| Crystal | Symmetry | Functional | Result |
|---|---|---|---|
| ScMgPt6 | P4/mmm | r²SCAN | Sc 3d PDOS per atom integrated over occupied states 1.9; scandium 3d band centre (filled states only, Fermi level at zero) -3.03 eV; Pt 5d PDOS per atom integrated over occupied states 9.0; platinum 5d band centre (filled states only, Fermi level at zero) -3.34 eV |
| Y2Pt2Al3 | C2/m | r²SCAN | cohesive energy with SOC 5.25 eV/atom |
| LaMgAu2Al2 | P-3m1 | r²SCAN | modulus of rigidity 42.2 GPa; E 109 GPa; Poisson's ratio (μ) 0.30; ρ_calc 8.06 g cm⁻³; K 86.7 GPa; universal elastic anisotropy index 0.22 |
| La4GaGe2 | I-42d | r²SCAN | E_form -0.80 eV/atom |
| Y3Mg3RhAu2 | P-62m | r²SCAN | calculated electronic band gap 0.00 eV |
| MgPtSe2 | Immm | r2SCAN+rVV10 | absorptive part of the interband relative permittivity at 0.5 eV 0.00; absorptive part of the interband relative permittivity at 0.75 eV 0.00; absorptive part of the interband relative permittivity at 1 eV 0.26; absorptive part of the interband relative permittivity at 1.25 eV 2.4; absorptive part of the interband relative permittivity at 1.5 eV 2.2; absorptive part of the interband relative permittivity at 2 eV 2.5 |
| K2C3O5N4 | P2_1/c | r²SCAN | hull distance 609 meV per atom; crystal binding energy relative to isolated atoms 4.67 eV/atom; ρ_calc 2.24 g cm⁻³ |
| Mg5AgIn2 | Imm2 | r²SCAN | EFG V_zz (Ag) 2.26 ×10²¹ V/m²; η_Q(Ag) 0.93 |